DFT results

[r²SCAN] CaO2 (Pna21) (remark: The zero-point shift is larger than 1.5 eV, far beyond any that we have tested, so it's doubtful): thermal-expansion term (dE_g/dT)_TE at 300 K = -0.07 meV/K, lattice expansion contribution to the zero-point renormalization of the band gap = -19 meV, ΔE_g(300 K) from thermal expansion (incl. zero-point) = -32 meV
[r²SCAN] Lu6WO12 (R-3): thermal-expansion term (dE_g/dT)_TE at 300 K = 0.10 meV/K, lattice expansion contribution to the zero-point renormalization of the band gap = 26 meV, ΔE_g(300 K) from thermal expansion (incl. zero-point) = 45 meV
[r²SCAN] Cu3TaTe4 (P-43m): thermal-expansion term (dE_g/dT)_TE at 300 K = 0.07 meV/K, lattice expansion contribution to the zero-point renormalization of the band gap = 7 meV, ΔE_g(300 K) from thermal expansion (incl. zero-point) = 23 meV
[r²SCAN] RbNbTe2 (P-6m2): explicit (electron-phonon) part of the temperature derivative of the energy gap at 300 K = -0.26 meV/K, electron-phonon zero-point renormalization of the band gap (fixed lattice) = -33 meV, constant-volume vibrational band-gap renormalisation at 300 K = -91 meV
[r²SCAN] pyrite-type ZnO2: explicit (electron-phonon) part of the temperature derivative of the energy gap at 300 K = -0.84 meV/K, electron-phonon zero-point renormalization of the band gap (fixed lattice) = -917 meV, constant-volume vibrational band-gap renormalisation at 300 K = -1027 meV
[r²SCAN] Y6MoO12 (R-3): explicit (electron-phonon) part of the temperature derivative of the energy gap at 300 K = -1.01 meV/K, electron-phonon zero-point renormalization of the band gap (fixed lattice) = -862 meV, constant-volume vibrational band-gap renormalisation at 300 K = -1045 meV
[r²SCAN] W3MoS8 (P-6m2): explicit (electron-phonon) part of the temperature derivative of the energy gap at 300 K = -0.19 meV/K, electron-phonon zero-point renormalization of the band gap (fixed lattice) = -37 meV, constant-volume vibrational band-gap renormalisation at 300 K = -72 meV
[r²SCAN] RaGaSiH (P3m1): explicit (electron-phonon) part of the temperature derivative of the energy gap at 300 K = -0.27 meV/K, electron-phonon zero-point renormalization of the band gap (fixed lattice) = -61 meV, constant-volume vibrational band-gap renormalisation at 300 K = -116 meV
[r²SCAN] orthorhombic perovskite ScAlO3: thermal-expansion term (dE_g/dT)_TE at 300 K = -0.06 meV/K, lattice expansion contribution to the zero-point renormalization of the band gap = -26 meV, ΔE_g(300 K) from thermal expansion (incl. zero-point) = -34 meV
[r²SCAN] CuGaSiSe4 (I-4): explicit (electron-phonon) part of the temperature derivative of the energy gap at 300 K = -0.51 meV/K, electron-phonon zero-point renormalization of the band gap (fixed lattice) = -75 meV, constant-volume vibrational band-gap renormalisation at 300 K = -186 meV
[r²SCAN] scheelite-type LiBiF4: thermal-expansion term (dE_g/dT)_TE at 300 K = -0.07 meV/K, lattice expansion contribution to the zero-point renormalization of the band gap = -15 meV, ΔE_g(300 K) from thermal expansion (incl. zero-point) = -26 meV
[r²SCAN] Zn3BeO4 (Pmn21): explicit (electron-phonon) part of the temperature derivative of the energy gap at 300 K = -0.38 meV/K, electron-phonon zero-point renormalization of the band gap (fixed lattice) = -318 meV, constant-volume vibrational band-gap renormalisation at 300 K = -376 meV
[r²SCAN] Ba2ZrTiO6 (Fm-3m): bandgap temperature coefficient dE_g/dT at 300 K = -0.23 meV/K, zero-point motion correction to the bandgap = -412 meV, band-gap renormalisation ΔE_g at T = 300 K = -433 meV, ΔE_g (0 K → 300 K) = -21 meV, ⟨ε_∞⟩ = 5.10
[r²SCAN] karrooite (MgTi2O5) (Cmcm): explicit (electron-phonon) part of the temperature derivative of the energy gap at 300 K = -0.37 meV/K, electron-phonon zero-point renormalization of the band gap (fixed lattice) = -529 meV, constant-volume vibrational band-gap renormalisation at 300 K = -572 meV
[r²SCAN] Sn3GeO8 (Immm): explicit (electron-phonon) part of the temperature derivative of the energy gap at 300 K = -0.36 meV/K, electron-phonon zero-point renormalization of the band gap (fixed lattice) = -317 meV, constant-volume vibrational band-gap renormalisation at 300 K = -368 meV
[r²SCAN] Ti3O3N2 (Cmcm): explicit (electron-phonon) part of the temperature derivative of the energy gap at 300 K = -0.01 meV/K, electron-phonon zero-point renormalization of the band gap (fixed lattice) = -247 meV, constant-volume vibrational band-gap renormalisation at 300 K = -236 meV
[r²SCAN] Ga2S3 (Cm): bandgap temperature coefficient dE_g/dT at 300 K = -1.04 meV/K, zero-point motion correction to the bandgap = -207 meV, band-gap renormalisation ΔE_g at T = 300 K = -424 meV, ΔE_g (0 K → 300 K) = -217 meV, ⟨ε_∞⟩ = 4.90; vs lab value: Ga2S3 (γ, F-43m): electronic permittivity = 5.8 (298 K, infrared reflectivity)
[r²SCAN] Ag2SnGeS4 (Pmn21): bandgap temperature coefficient dE_g/dT at 300 K = -0.94 meV/K, zero-point motion correction to the bandgap = -135 meV, band-gap renormalisation ΔE_g at T = 300 K = -350 meV, ΔE_g (0 K → 300 K) = -215 meV, ⟨ε_∞⟩ = 7.90
[r²SCAN] CdCN2 (R-3m): bandgap temperature coefficient dE_g/dT at 300 K = -1.03 meV/K, zero-point motion correction to the bandgap = -401 meV, band-gap renormalisation ΔE_g at T = 300 K = -581 meV, ΔE_g (0 K → 300 K) = -180 meV, ⟨ε_∞⟩ = 4.10
[r²SCAN] alpha-GaN: explicit (electron-phonon) part of the temperature derivative of the energy gap at 300 K = -0.29 meV/K, electron-phonon zero-point renormalization of the band gap (fixed lattice) = -187 meV, constant-volume vibrational band-gap renormalisation at 300 K = -239 meV
[r²SCAN] BaCuScS3 (Cmcm): bandgap temperature coefficient dE_g/dT at 300 K = -0.22 meV/K, zero-point motion correction to the bandgap = -108 meV, band-gap renormalisation ΔE_g at T = 300 K = -146 meV, ΔE_g (0 K → 300 K) = -38 meV, ⟨ε_∞⟩ = 6.90
[r²SCAN] monoclinic Cu2SiS3: explicit (electron-phonon) part of the temperature derivative of the energy gap at 300 K = -0.37 meV/K, electron-phonon zero-point renormalization of the band gap (fixed lattice) = -109 meV, constant-volume vibrational band-gap renormalisation at 300 K = -171 meV
[r²SCAN] Hf7ZrO16 (P1): thermal-expansion term (dE_g/dT)_TE at 300 K = -0.05 meV/K, lattice expansion contribution to the zero-point renormalization of the band gap = -20 meV, ΔE_g(300 K) from thermal expansion (incl. zero-point) = -29 meV
[r²SCAN] Sr6YAl(BO3)6 (R-3): thermal-expansion term (dE_g/dT)_TE at 300 K = -0.38 meV/K, lattice expansion contribution to the zero-point renormalization of the band gap = -79 meV, ΔE_g(300 K) from thermal expansion (incl. zero-point) = -156 meV
[r²SCAN] hawleyite (CdS): thermal-expansion term (dE_g/dT)_TE at 300 K = -0.03 meV/K, lattice expansion contribution to the zero-point renormalization of the band gap = -10 meV, ΔE_g(300 K) from thermal expansion (incl. zero-point) = -12 meV
[r²SCAN] CuBS2 (I-42d): thermal-expansion term (dE_g/dT)_TE at 300 K = -0.09 meV/K, lattice expansion contribution to the zero-point renormalization of the band gap = 1 meV, ΔE_g(300 K) from thermal expansion (incl. zero-point) = -22 meV
[r²SCAN] HgP2 (Pna21): thermal-expansion term (dE_g/dT)_TE at 300 K = -0.26 meV/K, lattice expansion contribution to the zero-point renormalization of the band gap = -33 meV, ΔE_g(300 K) from thermal expansion (incl. zero-point) = -89 meV
[r²SCAN] zinc-blende MgSe (F-43m): explicit (electron-phonon) part of the temperature derivative of the energy gap at 300 K = -0.93 meV/K, electron-phonon zero-point renormalization of the band gap (fixed lattice) = -169 meV, constant-volume vibrational band-gap renormalisation at 300 K = -370 meV
[r²SCAN] InAl7N8 (Cm): explicit (electron-phonon) part of the temperature derivative of the energy gap at 300 K = -0.42 meV/K, electron-phonon zero-point renormalization of the band gap (fixed lattice) = -333 meV, constant-volume vibrational band-gap renormalisation at 300 K = -391 meV
[r²SCAN] BaZr(BO3)2 (R-3): explicit (electron-phonon) part of the temperature derivative of the energy gap at 300 K = -1.68 meV/K, electron-phonon zero-point renormalization of the band gap (fixed lattice) = -682 meV, constant-volume vibrational band-gap renormalisation at 300 K = -1075 meV